Relaxed structures from a DFT study of Ir(CH2CHCH2)(CO)3 adsorbed on Ir(211) precovered with 7.7 NH per nm²

They can include metastable forms and reference structures, such as a clean host or a free molecule. Learned potentials proposed many of the starting structures, and made any amorphous part.

A slab (C6H19Ir121N14O3), relaxed in rev-vdW-DF2 with the first 60 atoms held:
163
Lattice="13.643 0 0 -2.7286 13.3674 0 0 0 30" pbc="T T F"
Ir 6.822 0 6
Ir -0.273 1.337 6
Ir 6.276 2.674 6
Ir -0.819 4.01 6
Ir 5.73 5.347 6
Ir -1.364 6.684 6
Ir 5.184 8.02 6
Ir -1.91 9.357 6
Ir 4.639 10.694 6
Ir -2.456 12.031 6
Ir 2.183 0.446 6.788
Ir 8.732 1.782 6.788
Ir 1.637 3.119 6.788
Ir 8.186 4.456 6.788
Ir 1.091 5.792 6.788
Ir 7.64 7.129 6.788
Ir 0.546 8.466 6.788
Ir 7.094 9.803 6.788
Ir 0 11.139 6.788
Ir 6.549 12.476 6.788
Ir 11.187 0.891 7.575
Ir 4.093 2.228 7.575
Ir 10.642 3.565 7.575
Ir 3.547 4.901 7.575
Ir 10.096 6.238 7.575
Ir 3.002 7.575 7.575
Ir 9.55 8.912 7.575
Ir 2.456 10.248 7.575
Ir 9.004 11.585 7.575
Ir 1.91 12.922 7.575
Ir 0 0 8.363
Ir 6.549 1.337 8.363
Ir -0.546 2.674 8.363
Ir 6.003 4.01 8.363
Ir -1.091 5.347 8.363
Ir 5.457 6.684 8.363
Ir -1.637 8.02 8.363
Ir 4.912 9.357 8.363
Ir -2.183 10.694 8.363
Ir 4.366 12.031 8.363
Ir 9.004 0.446 9.151
Ir 1.91 1.782 9.151
Ir 8.459 3.119 9.151
Ir 1.364 4.456 9.151
Ir 7.913 5.792 9.151
Ir 0.819 7.129 9.151
Ir 7.367 8.466 9.151
Ir 0.273 9.803 9.151
Ir 6.822 11.139 9.151
Ir -0.273 12.476 9.151
Ir 4.366 0.891 9.938
Ir 10.914 2.228 9.938
Ir 3.82 3.565 9.938
Ir 10.369 4.901 9.938
Ir 3.274 6.238 9.938
Ir 9.823 7.575 9.938
Ir 2.729 8.912 9.938
Ir 9.277 10.248 9.938
Ir 2.183 11.585 9.938
Ir 8.732 12.922 9.938
Ir 13.361 1.326 10.703
Ir 6.269 2.671 10.697
Ir -0.819 4.018 10.697
Ir 5.707 5.347 10.714
Ir 12.266 6.681 10.71
Ir 5.17 8.018 10.716
Ir 11.718 9.352 10.71
Ir 4.63 10.684 10.708
Ir 11.177 12.031 10.694
Ir 4.076 13.355 10.702
Ir 6.54 12.476 11.444
Ir 2.179 0.44 11.483
Ir 8.712 1.788 11.527
Ir 1.615 3.113 11.49
Ir 8.172 4.443 11.468
Ir 1.089 5.784 11.48
Ir 7.628 7.117 11.458
Ir 0.525 8.462 11.458
Ir 7.083 9.804 11.467
Ir -0.021 11.129 11.476
Ir 11.183 0.896 12.284
Ir 4.093 2.217 12.291
Ir 10.667 3.552 12.267
Ir 3.523 4.874 12.303
Ir 10.066 6.238 12.323
Ir 2.958 7.559 12.305
Ir 9.514 8.887 12.285
Ir 2.444 10.265 12.304
Ir 8.993 11.581 12.306
Ir 1.909 12.918 12.29
Ir 11.417 10.724 13.039
Ir 0.033 0.001 13.126
Ir 6.526 1.324 13.051
Ir 13.081 2.635 13.058
Ir 5.925 3.963 13.103
Ir 12.496 5.3 13.093
Ir 5.355 6.654 13.129
Ir 11.937 8.037 13.124
Ir 4.831 9.342 13.106
Ir 4.325 12.037 13.143
Ir 9.032 0.438 13.813
Ir 1.944 1.734 13.768
Ir 0.81 7.146 13.837
Ir -0.311 12.438 13.846
Ir 8.467 3.032 13.935
Ir 7.91 5.792 13.93
Ir 7.385 8.445 13.923
Ir 0.259 9.849 13.931
Ir 6.899 11.155 13.937
Ir 1.295 4.295 14.116
Ir 10.351 4.939 14.629
Ir 9.335 10.267 14.599
Ir 8.823 12.916 14.588
Ir 4.381 0.828 14.699
Ir 10.951 2.137 14.737
Ir 3.802 3.616 14.687
N 7.038 4.164 14.746
N -0.065 5.594 14.74
Ir 3.238 6.241 14.724
Ir 2.751 8.851 14.728
N 5.967 9.597 14.744
Ir 2.287 11.481 14.721
N 6.481 6.876 14.771
Ir 9.909 7.554 14.763
N -0.574 8.263 14.772
N 5.464 12.302 14.796
C -0.597 11.138 15.337
Ir -0.132 1.507 15.478
N 9.639 3.36 15.602
H 6.609 4.149 15.681
H -0.539 5.65 15.659
H 6.074 6.722 15.705
H -0.949 8.115 15.72
H 5.514 9.606 15.672
H 5.059 12.137 15.727
N 4.37 2.292 15.941
C 0.767 3.331 15.907
N 4.252 5.082 15.991
N 10.893 6.294 16.004
N 9.972 9.118 15.955
N 3.306 10.292 15.99
N 2.269 12.924 15.977
N 2.786 7.508 16.156
O -1.022 10.954 16.432
H 9.295 3.271 16.568
C 8.28 13.1 16.615
C 1.051 0.673 16.659
H 10.627 9.307 16.727
C 11.025 1.218 16.762
H 7.291 12.648 16.775
H 4.74 2.375 16.895
H 3.752 4.96 16.889
H 10.436 6.205 16.927
H 2.836 10.208 16.908
H 2.59 13.027 16.947
O 0.948 3.832 16.978
H 3.435 7.626 16.951
H 10.107 1.625 17.226
H 9.042 12.588 17.224
C 12.305 1.782 17.257
O 1.75 0.285 17.495
H 12.26 2.849 17.509
H 12.742 1.218 18.095

A slab (C6H19Ir121N14O3), relaxed in rev-vdW-DF2 with the first 60 atoms held:
163
Lattice="13.643 0 0 -2.7286 13.3674 0 0 0 30" pbc="T T F"
Ir 6.822 0 6
Ir -0.273 1.337 6
Ir 6.276 2.674 6
Ir -0.819 4.01 6
Ir 5.73 5.347 6
Ir -1.364 6.684 6
Ir 5.184 8.02 6
Ir -1.91 9.357 6
Ir 4.639 10.694 6
Ir -2.456 12.031 6
Ir 2.183 0.446 6.788
Ir 8.732 1.782 6.788
Ir 1.637 3.119 6.788
Ir 8.186 4.456 6.788
Ir 1.091 5.792 6.788
Ir 7.64 7.129 6.788
Ir 0.546 8.466 6.788
Ir 7.094 9.803 6.788
Ir 0 11.139 6.788
Ir 6.549 12.476 6.788
Ir 11.187 0.891 7.575
Ir 4.093 2.228 7.575
Ir 10.642 3.565 7.575
Ir 3.547 4.901 7.575
Ir 10.096 6.238 7.575
Ir 3.002 7.575 7.575
Ir 9.55 8.912 7.575
Ir 2.456 10.248 7.575
Ir 9.004 11.585 7.575
Ir 1.91 12.922 7.575
Ir 0 0 8.363
Ir 6.549 1.337 8.363
Ir -0.546 2.674 8.363
Ir 6.003 4.01 8.363
Ir -1.091 5.347 8.363
Ir 5.457 6.684 8.363
Ir -1.637 8.02 8.363
Ir 4.912 9.357 8.363
Ir -2.183 10.694 8.363
Ir 4.366 12.031 8.363
Ir 9.004 0.446 9.151
Ir 1.91 1.782 9.151
Ir 8.459 3.119 9.151
Ir 1.364 4.456 9.151
Ir 7.913 5.792 9.151
Ir 0.819 7.129 9.151
Ir 7.367 8.466 9.151
Ir 0.273 9.803 9.151
Ir 6.822 11.139 9.151
Ir -0.273 12.476 9.151
Ir 4.366 0.891 9.938
Ir 10.914 2.228 9.938
Ir 3.82 3.565 9.938
Ir 10.369 4.901 9.938
Ir 3.274 6.238 9.938
Ir 9.823 7.575 9.938
Ir 2.729 8.912 9.938
Ir 9.277 10.248 9.938
Ir 2.183 11.585 9.938
Ir 8.732 12.922 9.938
Ir -0.273 1.33 10.705
Ir 6.262 2.675 10.696
Ir 12.821 3.999 10.706
Ir 5.713 5.349 10.709
Ir 12.264 6.674 10.716
Ir 5.172 8.012 10.706
Ir 11.725 9.366 10.712
Ir 4.632 10.697 10.69
Ir 11.173 12.02 10.709
Ir 4.077 13.361 10.692
Ir 6.556 12.475 11.443
Ir 2.168 0.437 11.501
Ir 8.714 1.8 11.521
Ir 1.621 3.094 11.528
Ir 8.168 4.46 11.469
Ir 1.091 5.784 11.45
Ir 7.622 7.132 11.48
Ir 0.532 8.465 11.473
Ir 7.086 9.807 11.501
Ir -0.001 11.129 11.532
Ir 2.479 10.255 12.239
Ir 11.185 0.907 12.291
Ir 4.069 2.208 12.298
Ir 10.675 3.566 12.254
Ir 3.536 4.883 12.294
Ir 10.061 6.24 12.33
Ir 2.971 7.563 12.301
Ir 9.556 8.909 12.279
Ir 9.018 11.575 12.305
Ir 1.886 12.925 12.289
Ir 13.633 0.005 13.047
Ir 6.529 1.333 13.027
Ir 4.862 9.359 13.027
Ir 13.077 2.65 13.097
Ir 5.938 3.971 13.104
Ir 12.504 5.297 13.136
Ir 5.387 6.697 13.131
Ir 11.949 8.035 13.109
Ir 11.44 10.714 13.081
Ir 4.327 12.017 13.115
Ir 8.997 0.422 13.774
Ir 1.382 4.437 13.813
Ir 8.434 3.044 13.911
Ir 0.81 7.076 13.937
Ir 7.319 8.49 13.914
Ir 0.269 9.83 13.915
Ir 6.791 11.149 13.911
Ir 7.887 5.846 13.996
Ir -0.348 12.477 14.037
Ir 1.834 1.803 14.053
Ir 10.912 2.149 14.649
Ir 10.336 4.919 14.622
Ir 2.795 8.901 14.632
Ir 2.19 11.594 14.578
Ir 8.753 12.935 14.586
Ir 4.601 0.855 14.704
Ir 3.803 3.601 14.676
Ir 3.289 6.224 14.739
Ir 9.934 7.496 14.749
Ir 9.29 10.314 14.652
N 7.036 4.179 14.763
N -0.027 5.452 14.806
N 6.441 6.961 14.825
N -0.599 8.245 14.762
N 5.388 12.315 14.799
N 7.397 9.907 15.36
N 9.61 3.326 15.576
N 1.462 10.042 15.593
H 6.633 4.06 15.701
H -0.505 5.44 15.721
H -1.004 8.113 15.697
H 4.907 12.307 15.713
Ir 0.342 0.169 15.757
H 6.012 6.923 15.759
N 4.6 2.348 15.895
N 10.126 9.056 15.851
C -0.551 12.361 15.947
N 10.866 6.233 16.049
N 3.447 7.706 16.017
N 2.603 12.899 16.005
C 1.622 1.75 16.054
N 3.616 4.903 16.174
H 7.006 9.847 16.308
H 9.286 3.223 16.548
C 11.296 1.355 16.621
H 1.109 10.05 16.559
H 6.977 13.248 16.619
C 8.072 13.313 16.557
H 13.097 2.538 16.713
H 10.603 9.199 16.749
H 2.828 4.676 16.801
C 12.757 1.518 16.933
H 4.605 2.4 16.921
H 10.313 6.133 16.918
H 2.092 12.801 16.896
O 1.961 2.354 17.022
H 3.067 7.637 16.971
O -0.11 11.955 16.976
C 10.833 12.374 17.132
H 10.695 2.002 17.298
H 8.519 12.616 17.279
H 12.972 1.324 17.999
O 10.657 11.62 17.999

A slab (C6H19Ir121N14O3), relaxed in rev-vdW-DF2 with the first 60 atoms held:
163
Lattice="13.643 0 0 -2.7286 13.3674 0 0 0 30" pbc="T T F"
Ir 6.822 0 6
Ir -0.273 1.337 6
Ir 6.276 2.674 6
Ir -0.819 4.01 6
Ir 5.73 5.347 6
Ir -1.364 6.684 6
Ir 5.184 8.02 6
Ir -1.91 9.357 6
Ir 4.639 10.694 6
Ir -2.456 12.031 6
Ir 2.183 0.446 6.788
Ir 8.732 1.782 6.788
Ir 1.637 3.119 6.788
Ir 8.186 4.456 6.788
Ir 1.091 5.792 6.788
Ir 7.64 7.129 6.788
Ir 0.546 8.466 6.788
Ir 7.094 9.803 6.788
Ir 0 11.139 6.788
Ir 6.549 12.476 6.788
Ir 11.187 0.891 7.575
Ir 4.093 2.228 7.575
Ir 10.642 3.565 7.575
Ir 3.547 4.901 7.575
Ir 10.096 6.238 7.575
Ir 3.002 7.575 7.575
Ir 9.55 8.912 7.575
Ir 2.456 10.248 7.575
Ir 9.004 11.585 7.575
Ir 1.91 12.922 7.575
Ir 0 0 8.363
Ir 6.549 1.337 8.363
Ir -0.546 2.674 8.363
Ir 6.003 4.01 8.363
Ir -1.091 5.347 8.363
Ir 5.457 6.684 8.363
Ir -1.637 8.02 8.363
Ir 4.912 9.357 8.363
Ir -2.183 10.694 8.363
Ir 4.366 12.031 8.363
Ir 9.004 0.446 9.151
Ir 1.91 1.782 9.151
Ir 8.459 3.119 9.151
Ir 1.364 4.456 9.151
Ir 7.913 5.792 9.151
Ir 0.819 7.129 9.151
Ir 7.367 8.466 9.151
Ir 0.273 9.803 9.151
Ir 6.822 11.139 9.151
Ir -0.273 12.476 9.151
Ir 4.366 0.891 9.938
Ir 10.914 2.228 9.938
Ir 3.82 3.565 9.938
Ir 10.369 4.901 9.938
Ir 3.274 6.238 9.938
Ir 9.823 7.575 9.938
Ir 2.729 8.912 9.938
Ir 9.277 10.248 9.938
Ir 2.183 11.585 9.938
Ir 8.732 12.922 9.938
Ir -0.271 1.331 10.7
Ir 6.256 2.668 10.713
Ir 12.816 4.002 10.713
Ir 5.713 5.345 10.713
Ir 12.263 6.678 10.719
Ir 5.167 8.016 10.711
Ir 11.728 9.36 10.697
Ir 4.627 10.688 10.686
Ir -2.442 12.027 10.682
Ir 4.076 13.36 10.714
Ir 1.088 5.788 11.449
Ir 7.623 7.119 11.441
Ir 2.167 0.437 11.498
Ir 8.722 1.782 11.463
Ir 1.623 3.087 11.517
Ir 8.168 4.443 11.491
Ir 0.529 8.463 11.474
Ir 7.089 9.802 11.467
Ir 6.539 12.474 11.461
Ir -0.015 11.131 11.553
Ir 2.449 10.252 12.245
Ir 11.19 0.904 12.281
Ir 4.068 2.211 12.313
Ir 10.641 3.571 12.28
Ir 3.528 4.888 12.279
Ir 10.055 6.238 12.316
Ir 2.979 7.573 12.306
Ir 9.548 8.908 12.26
Ir 9.036 11.586 12.266
Ir 1.901 12.921 12.279
Ir 13.623 0.003 13.036
Ir 6.497 1.288 13.112
Ir 13.081 2.646 13.088
Ir 5.917 3.996 13.11
Ir 12.501 5.297 13.138
Ir 5.395 6.722 13.13
Ir 11.932 8.032 13.097
Ir 4.883 9.36 13.138
Ir 11.43 10.715 13.054
Ir 4.335 12.017 13.159
Ir 9.041 0.416 13.795
Ir 1.357 4.436 13.781
Ir 7.387 8.472 13.773
Ir 6.927 11.141 13.842
Ir 0.229 9.824 13.928
Ir 8.45 3.104 14.049
Ir 7.861 5.849 14.049
Ir 0.797 7.067 13.971
Ir -0.389 12.466 14.024
Ir 1.831 1.802 14.091
Ir 10.348 4.985 14.627
Ir 2.699 8.871 14.623
Ir 9.253 10.267 14.588
N 5.123 10.782 14.557
Ir 2.129 11.57 14.601
Ir 8.699 12.896 14.575
Ir 4.415 0.935 14.709
Ir 11.005 2.146 14.68
Ir 3.783 3.589 14.691
Ir 3.286 6.29 14.722
Ir 9.876 7.565 14.738
N 7.614 1.401 14.777
N 6.966 4.22 14.793
N -0.032 5.432 14.813
N 6.454 7.073 14.822
N -0.641 8.227 14.764
H 4.776 10.674 15.517
N 9.753 3.373 15.617
N 1.401 10.012 15.625
H 7.17 1.31 15.701
H 6.53 4.026 15.708
H -0.487 5.393 15.736
H 5.964 7.124 15.728
H -1.061 8.08 15.692
Ir 0.295 0.151 15.754
N 9.825 9.1 15.95
C -0.627 12.355 15.944
N 2.345 12.949 15.932
N 4.731 2.418 15.996
N 3.575 4.94 16.048
N 10.836 6.332 16.032
N 3.661 7.797 16.011
C 1.605 1.724 16.08
C 8.003 13.292 16.544
H 9.458 3.281 16.601
H 1.019 10.026 16.579
H 6.905 13.258 16.586
C 11.275 1.316 16.651
H 4.222 2.329 16.891
H 13.089 2.461 16.883
H 10.325 6.226 16.924
H 3.137 7.689 16.896
H 10.213 9.244 16.89
H 2.185 12.903 16.947
C 12.728 1.433 17.016
H 3.993 4.988 16.985
O -0.192 11.928 16.966
O 1.962 2.288 17.065
C 10.739 12.293 17.055
H 10.672 1.963 17.326
H 8.409 12.557 17.252
O 10.548 11.514 17.896
H 12.912 1.155 18.069

A slab (C6H19Ir121N14O3), relaxed in rev-vdW-DF2 with the first 60 atoms held:
163
Lattice="13.643 0 0 -2.7286 13.3674 0 0 0 30" pbc="T T F"
Ir 6.822 0 6
Ir -0.273 1.337 6
Ir 6.276 2.674 6
Ir -0.819 4.01 6
Ir 5.73 5.347 6
Ir -1.364 6.684 6
Ir 5.184 8.02 6
Ir -1.91 9.357 6
Ir 4.639 10.694 6
Ir -2.456 12.031 6
Ir 2.183 0.446 6.788
Ir 8.732 1.782 6.788
Ir 1.637 3.119 6.788
Ir 8.186 4.456 6.788
Ir 1.091 5.792 6.788
Ir 7.64 7.129 6.788
Ir 0.546 8.466 6.788
Ir 7.094 9.803 6.788
Ir 0 11.139 6.788
Ir 6.549 12.476 6.788
Ir 11.187 0.891 7.575
Ir 4.093 2.228 7.575
Ir 10.642 3.565 7.575
Ir 3.547 4.901 7.575
Ir 10.096 6.238 7.575
Ir 3.002 7.575 7.575
Ir 9.55 8.912 7.575
Ir 2.456 10.248 7.575
Ir 9.004 11.585 7.575
Ir 1.91 12.922 7.575
Ir 0 0 8.363
Ir 6.549 1.337 8.363
Ir -0.546 2.674 8.363
Ir 6.003 4.01 8.363
Ir -1.091 5.347 8.363
Ir 5.457 6.684 8.363
Ir -1.637 8.02 8.363
Ir 4.912 9.357 8.363
Ir -2.183 10.694 8.363
Ir 4.366 12.031 8.363
Ir 9.004 0.446 9.151
Ir 1.91 1.782 9.151
Ir 8.459 3.119 9.151
Ir 1.364 4.456 9.151
Ir 7.913 5.792 9.151
Ir 0.819 7.129 9.151
Ir 7.367 8.466 9.151
Ir 0.273 9.803 9.151
Ir 6.822 11.139 9.151
Ir -0.273 12.476 9.151
Ir 4.366 0.891 9.938
Ir 10.914 2.228 9.938
Ir 3.82 3.565 9.938
Ir 10.369 4.901 9.938
Ir 3.274 6.238 9.938
Ir 9.823 7.575 9.938
Ir 2.729 8.912 9.938
Ir 9.277 10.248 9.938
Ir 2.183 11.585 9.938
Ir 8.732 12.922 9.938
Ir 6.805 -0.001 10.689
Ir 13.35 1.341 10.706
Ir 6.259 2.672 10.718
Ir 12.813 4.008 10.72
Ir 5.711 5.343 10.711
Ir 12.265 6.676 10.706
Ir 5.173 8.011 10.71
Ir 11.714 9.362 10.705
Ir 4.61 10.69 10.714
Ir 11.176 12.025 10.713
Ir 8.177 4.452 11.434
Ir 7.071 9.801 11.449
Ir -0.003 11.135 11.45
Ir 2.161 0.438 11.492
Ir 8.703 1.777 11.506
Ir 1.631 3.121 11.456
Ir 1.08 5.788 11.465
Ir 7.613 7.149 11.544
Ir 0.515 8.463 11.48
Ir 6.522 12.475 11.497
Ir 11.203 0.896 12.252
Ir 4.088 2.231 12.282
Ir 10.635 3.565 12.316
Ir 3.522 4.897 12.33
Ir 10.091 6.241 12.295
Ir 2.99 7.575 12.313
Ir 9.57 8.918 12.271
Ir 2.446 10.229 12.283
Ir 9.001 11.59 12.293
Ir 1.91 12.922 12.266
Ir 13.614 -0.001 13.075
Ir 6.548 1.29 13.084
Ir 12.494 5.36 13.146
Ir 5.435 6.669 13.071
Ir 11.986 8.043 13.075
Ir 4.855 9.337 13.126
Ir 4.345 12.064 13.083
Ir 13.04 2.64 13.165
Ir 5.942 3.975 13.183
Ir 11.404 10.702 13.176
Ir 8.969 0.416 13.835
Ir 1.894 1.758 13.82
Ir 8.421 3.115 13.815
Ir 7.885 5.744 13.81
Ir 0.806 7.18 13.809
Ir 0.266 9.774 13.828
Ir 6.758 11.124 13.803
Ir 1.372 4.465 13.921
Ir -0.226 12.534 13.851
Ir 7.36 8.384 13.962
Ir 4.386 0.815 14.624
Ir 10.83 2.2 14.626
Ir 9.841 7.561 14.636
Ir 2.232 11.674 14.608
Ir 3.825 3.584 14.724
Ir 10.434 4.848 14.741
Ir 3.38 6.182 14.737
Ir 2.678 8.944 14.71
Ir 9.279 10.271 14.682
Ir 8.716 12.918 14.658
N 0.543 2.832 14.813
N 7.085 4.212 14.837
N -0.012 5.669 14.799
N 5.947 9.568 14.784
N -1.04 10.957 14.796
N 10.017 0.635 15.59
N 8.527 8.685 15.637
H -0.406 5.571 15.742
H 5.561 9.431 15.726
H 0.135 2.787 15.756
H 6.723 4.126 15.794
H -1.409 10.909 15.752
N 4.499 2.176 15.917
N 3.518 7.691 15.921
N 10.47 6.335 15.972
N 2.714 10.458 15.974
N 11.115 3.51 16.075
N 9.214 11.66 16.055
N 3.57 4.879 16.218
H 9.682 0.57 16.558
H 8.203 8.589 16.608
H 4.402 5.013 16.821
H 3.255 10.547 16.843
H 4.614 2.202 16.934
H 10.562 3.396 16.939
H 3.546 7.697 16.946
H 8.675 11.56 16.929
H 10.49 6.355 16.997
O 6.34 7.116 17.374
O 7.648 1.754 17.509
C 6.57 6.089 17.849
C 7.439 2.796 17.961
Ir 7.11 4.485 18.811
C 8.964 4.821 19.049
H 4.694 2.91 19.167
H 4.353 4.709 19.25
O 10.084 5.055 19.215
C 5.056 3.899 19.452
C 5.94 4.005 20.578
H 5.847 6.177 20.641
C 6.473 5.302 20.819
H 6.291 3.128 21.123
H 7.251 5.428 21.572

A slab (C6H19Ir121N14O3), relaxed in rev-vdW-DF2 with the first 60 atoms held:
163
Lattice="13.643 0 0 -2.7286 13.3674 0 0 0 30" pbc="T T F"
Ir 6.822 0 6
Ir -0.273 1.337 6
Ir 6.276 2.674 6
Ir -0.819 4.01 6
Ir 5.73 5.347 6
Ir -1.364 6.684 6
Ir 5.184 8.02 6
Ir -1.91 9.357 6
Ir 4.639 10.694 6
Ir -2.456 12.031 6
Ir 2.183 0.446 6.788
Ir 8.732 1.782 6.788
Ir 1.637 3.119 6.788
Ir 8.186 4.456 6.788
Ir 1.091 5.792 6.788
Ir 7.64 7.129 6.788
Ir 0.546 8.466 6.788
Ir 7.094 9.803 6.788
Ir 0 11.139 6.788
Ir 6.549 12.476 6.788
Ir 11.187 0.891 7.575
Ir 4.093 2.228 7.575
Ir 10.642 3.565 7.575
Ir 3.547 4.901 7.575
Ir 10.096 6.238 7.575
Ir 3.002 7.575 7.575
Ir 9.55 8.912 7.575
Ir 2.456 10.248 7.575
Ir 9.004 11.585 7.575
Ir 1.91 12.922 7.575
Ir 0 0 8.363
Ir 6.549 1.337 8.363
Ir -0.546 2.674 8.363
Ir 6.003 4.01 8.363
Ir -1.091 5.347 8.363
Ir 5.457 6.684 8.363
Ir -1.637 8.02 8.363
Ir 4.912 9.357 8.363
Ir -2.183 10.694 8.363
Ir 4.366 12.031 8.363
Ir 9.004 0.446 9.151
Ir 1.91 1.782 9.151
Ir 8.459 3.119 9.151
Ir 1.364 4.456 9.151
Ir 7.913 5.792 9.151
Ir 0.819 7.129 9.151
Ir 7.367 8.466 9.151
Ir 0.273 9.803 9.151
Ir 6.822 11.139 9.151
Ir -0.273 12.476 9.151
Ir 4.366 0.891 9.938
Ir 10.914 2.228 9.938
Ir 3.82 3.565 9.938
Ir 10.369 4.901 9.938
Ir 3.274 6.238 9.938
Ir 9.823 7.575 9.938
Ir 2.729 8.912 9.938
Ir 9.277 10.248 9.938
Ir 2.183 11.585 9.938
Ir 8.732 12.922 9.938
Ir 13.368 1.334 10.703
Ir 6.259 2.671 10.707
Ir 12.81 4 10.713
Ir 5.715 5.337 10.695
Ir 12.269 6.682 10.731
Ir 5.172 8.027 10.701
Ir 11.722 9.352 10.715
Ir 4.626 10.694 10.707
Ir 11.171 12.032 10.7
Ir 4.079 13.36 10.715
Ir 0.549 8.453 11.442
Ir 2.166 0.435 11.503
Ir 8.718 1.788 11.466
Ir 1.616 3.084 11.514
Ir 8.169 4.465 11.462
Ir 1.08 5.786 11.453
Ir 7.617 7.125 11.488
Ir 7.091 9.805 11.469
Ir -0.03 11.141 11.496
Ir 6.542 12.468 11.461
Ir 11.167 0.892 12.274
Ir 4.071 2.21 12.307
Ir 10.629 3.568 12.319
Ir 3.527 4.89 12.268
Ir 10.093 6.252 12.283
Ir 2.969 7.564 12.305
Ir 9.56 8.906 12.278
Ir 2.429 10.252 12.285
Ir 8.98 11.602 12.344
Ir 1.876 12.92 12.293
Ir 5.417 6.676 13.016
Ir 11.413 10.712 13.025
Ir 0.004 0.017 13.067
Ir 6.465 1.318 13.106
Ir 13.091 2.648 13.071
Ir 5.915 4.008 13.114
Ir 4.843 9.326 13.096
Ir 4.273 12.003 13.139
Ir 12.516 5.31 13.164
Ir 11.935 8.018 13.159
Ir 1.384 4.439 13.778
Ir 0.259 9.818 13.843
Ir 9.042 0.443 13.886
Ir 8.466 3.181 13.915
Ir 7.872 5.806 13.894
Ir 7.377 8.445 13.856
Ir 1.893 1.785 13.988
Ir 0.839 7.122 13.955
Ir 6.879 11.101 13.951
Ir -0.384 12.443 14.006
Ir 10.896 2.275 14.562
Ir 10.408 4.824 14.648
Ir 9.368 10.342 14.634
Ir 4.405 0.91 14.713
N 7.619 1.567 14.733
Ir 3.798 3.616 14.681
Ir 3.412 6.311 14.7
Ir 2.772 8.907 14.716
Ir 2.196 11.528 14.72
Ir 8.768 12.928 14.678
N 7.001 4.246 14.782
N 0.046 5.469 14.812
Ir 9.877 7.594 14.849
N -0.572 8.267 14.79
N 5.959 9.489 14.758
N 5.445 12.24 14.757
N 7.93 7.208 15.341
C -0.402 10.992 15.389
Ir 0.39 0.158 15.711
H 7.196 1.504 15.67
H 6.612 4.056 15.717
H 5.537 9.243 15.671
H 5.055 12.218 15.707
H -0.327 5.373 15.763
H -0.88 8.276 15.77
N 10.655 6.156 15.95
N 3.904 7.803 15.942
N 10.137 9.246 15.935
N 2.434 13.011 15.944
C 1.657 1.649 16.038
N 4.767 2.432 15.955
N 3.647 4.969 16.058
N 2.468 10.186 16.15
H 7.477 7.147 16.263
C 11.42 1.046 16.366
H 10.604 1.916 16.362
O -0.692 10.674 16.503
H 13.008 2.469 16.632
H 10.874 9.454 16.626
C 8.106 13.127 16.689
H 7.017 13.065 16.765
C 12.748 1.432 16.874
H 4.279 2.364 16.863
H 4.223 5.029 16.91
H 11.034 6.198 16.903
H 3.462 7.693 16.871
H 3.188 10.326 16.877
O 2.013 2.273 16.989
H 2.359 13.006 16.968
C -2.291 12.589 17.292
H 8.642 12.495 17.403
H 12.875 1.257 17.953
O -2.364 12.063 18.328
